Computed values

PBE0 predicts that Sb2S3 (space group Pnma) (+1.5% uniaxial strain along [010]) has a theoretical E_gap of 2.45 eV. As measured, unstrained Sb2S3 (orthorhombic, Pnma) has a band gap of 1.72 eV (298 K, direct).
rigid-ion Morse (force field) gives alpha-PbO2-type TiO2 ([001] axis strained uniaxially by -1.5%) a lowest ω_opt(Γ) (< 0 if imaginary) of 216.9 cm⁻¹.
r2SCAN+SOC gives the zirconium titanium nitride ZrTi3N4 (space group Cmmm) a D(E) averaged from about 0.2 eV below to about 0.2 eV above EF of 0.427 states/eV per atom.
WC gives HgMnSSe (space group P3m1) (remark: not the ground state) an enthalpy of formation of -0.32 eV atom⁻¹.
SevenNet-0 (machine-learned potential) predicts that the Mg-Li-Bi compound MgLiBi (space group F-43m) has a Voigt–Reuss–Hill shear modulus of 6.31 GPa, an aggregate Young's modulus Y (VRH) of 17.78 GPa, an elastic stiffness constant C11 of 37.69 GPa, an elastic stiffness constant C12 of 29.99 GPa, an elastic stiffness constant C44 of 8.78 GPa and a polycrystalline Poisson's ratio ν (Hill average) of 0.409.
r2SCAN predicts that TaW2N3 (space group R32) (+3% biaxial strain in the (0001) plane, other dimensions held) has a D(E) averaged from about 0.2 eV below to about 0.2 eV above EF of 0.489 states/eV per atom, an energy relative to the unstrained structure of 45.91 meV/atom and a mean in-plane stress σ∥ (positive = tensile) of 22.07 GPa.
PBEsol+D3(BJ) gives the magnesium zinc sulfide Mg3ZnS4 (space group C2/m) (remark: doubtful: it includes the strain energy of another functional's geometry) an enthalpy of formation of -1.38 eV atom⁻¹.
PBE gives the lithium germanide Li9Ge4 (space group P63/mmc) (under +3.38% shear between [1-100] and [11-20]) an average nearest-neighbor distance ⟨dNN⟩ of 2.601 Å, a smallest first-neighbour distance of germanium of 2.418 Å and a longest center-to-vertex distance in the Ge coordination polyhedron of 3.222 Å.
PBE gives Ge2SiC (space group R3m) (P = 4 GPa) a theoretical E_gap of 0.00 eV.
RPBE predicts that HfTiVN3 (space group C2) has a theoretical E_gap of 0.00 eV.
LDA predicts that Au2BiSn (space group P-6m2) has a D(E) averaged from about 0.2 eV below to about 0.2 eV above EF of 0.440 states/eV per atom.
PBE+rVV10L predicts that CoNi3Ge2Si2 (space group Pm) has a D(E) averaged from about 0.2 eV below to about 0.2 eV above EF of 0.280 states/eV per atom.